polar orthorhombic (Pca21) Hf₀.₅Zr₀.₅O₂ with Sc on 6.25% of the cation sites and compensating vacancies on 1.56% of the O sites, -3% biaxial strain relative to the polar phase's (111) plane, lowest-energy orientation for this phase, one Hf₁₅Zr₁₅Sc₂O₆₃ SQS cell
functional: r2SCAN+rVV10
mean Bader charge of Sc: 2.11 e
mean Bader charge of Hf: 2.72 e
mean Bader charge of Zr: 2.68 e
mean Bader charge of O: -1.35 e